Simulation summary

crystal & symmetry & system & functional & remark & result \\
\hline
reaction Cu(dmap)2* + H* → Cu(dmap)* + Hdmap* on Al-terminated θ-CuAl2(001) precovered with 16.4 H per nm² & - & 1.83 nm² cell, Hdmap: 1-dimethylamino-2-propanol, dmap: 1-dimethylamino-2-propoxide & harmonic transition-state theory on rev-vdW-DF2 & this method missed its lab check on clean surfaces' barriers; the surface itself rearranges; a bond is so stretched that an adsorbate may be little more than its pieces; the layer rearranges into a higher form than its reference, and a lower one may exist; an adsorbed state may be short-lived; it may split as it lands; the barrier may be far too high, as the path may not begin at the reactant's lowest pose; may include a further rebuilding of the surface; may be too fast, as any rise to the separated fragments isn't counted & log10 of the forward rate coefficient in s⁻¹ per surface site at 200 °C, for unit coverages of the reactants -19.9; log10 of the forward rate coefficient in s⁻¹ per surface site at 300 °C, for unit coverages of the reactants -14.1; log10 of the forward rate coefficient in s⁻¹ per surface site at 400 °C, for unit coverages of the reactants -10.1 \\
Al3 Ni2 & #164 & bound I–vacancy pair, with the vacancy on the Ni site, & r²SCAN+rVV10 on rescaled r²SCAN geometries & not checked against measurements; the lowest interstitial has a host atom off its site, which may take a high barrier to reach; in the undisturbed crystal it would dissolve less, bind to vacancies much more strongly and perhaps move faster & log₁₀(N_vac/N_host) for a trapped I fraction of 0.5 at T = 100 °C -17.8; log₁₀(N_vac/N_host) for a trapped I fraction of 0.5 at T = 400 °C -9.9; log₁₀(N_vac/N_host) for a trapped I fraction of 0.5 at T = 800 °C -6.2 \\
SiH2I2* → SiH2I* + I* on Co/Si-terminated CoSi(100) with 1.9 Cp/nm² preadsorbed & - & 1.56 nm² surface supercell & rev-vdW-DF2 & this method missed its lab check on clean surfaces' barriers; it may split as it lands; the barrier may be too high, as the path starts above the reactants' lowest state & forward activation barrier from the adsorbed reactant 0.65 eV \\
Ni1 Si2 & #225 & Ga diffusing by the vacancy mechanism, substitutional on the Si site, paired with V_Si & DFT (r2SCAN) & this method missed its lab check; an upper bound & Q at fixed vacancy concentration 1.44 eV \\
H-covered Si(001)-2×1, strained by −3.0% in its plane & - & neutral Bi atom on Si's site, 2.22 nm² cell & r²SCAN+rVV10 & its k-points omit Γ, so the gap may be too wide & top of the occupied states of the slab with Bi in the second atomic layer, relative to vacuum -3.93 eV; vacuum-aligned LUMO of the slab with bismuth in the second atomic layer -3.71 eV; highest occupied level of the slab (with Bi in the top atomic layer, without that site's H, relative to vacuum) -4.85 eV; lowest unoccupied level of the slab (with Bi in the top atomic layer, without that site's H, relative to vacuum) -3.71 eV \\
Ru2 Si1 & #62 & added Ru atom, Si-site kick-out, with the displaced Si kept in the cell & RPBE + dilute-defect thermodynamics & not checked against measurements; may depend on the cell's size & low-temperature effective formation energy at exact stoichiometry 3.37 eV \\
β-Ga2O3 & C2/m & Al on Ga's site next to interstitial O, charge +1, at a 6-fold site of Ga and a 3-fold site of O, C1 symmetry & PBEsol at r²SCAN's lattice & - & O–O bond length at the defect 1.343 Å; average distance between the defect Al atom and 4 neighboring O atoms 1.884 Å \\
amorphous-phase InGaZnO4 & - & Ga atom (bonded to 4 O; 3.11 Å from the defect) at interstitial H (charge -1; as H on metal; nearest metals In at 1.8 Å, In at 2.2 Å, Zn at 2.4 Å, Ga at 3.1 Å and Ga at 3.3 Å) & DFT (r2SCAN) & not checked against measurements; a learned potential made the glass; usually not the lowest form at this charge; includes a lasting rearrangement of the glass; without the cell's charged background, about 0.2 eV higher per unit of positive charge; with the core hole its sign may differ & initial-state Ga 1s core-level shift (CLS) from the mean Ga binding energy in the defect-free film 0.23 eV; Ga 1s binding energy shift in the initial-state approximation, relative to the same atom without the defect 0.15 eV \\